First-principles data

[DFT-r2SCAN] Zr10In3Sb3 (P-62m), (10-12) surface: γ_surf = 1.52 J m⁻²
[DFT-HSE06] orthorhombic CuMg14AlO16 (Pmmm, No. 47): density ρ = 3.84 g cm⁻³, ΔE vs. competing phases = 50 meV/atom
[DFT-r2SCAN] austenitic Ni2MnGa: net magnetic moment μ = 1.19 Bohr magnetons per atom; vs measured: saturation moment per atom 1 μB (bulk samples)
[r2SCAN+rVV10, from the Fermi surface] monoclinic Rh3Pb2S2 (C2/m, No. 12): direction-averaged plasma frequency = 2.25 eV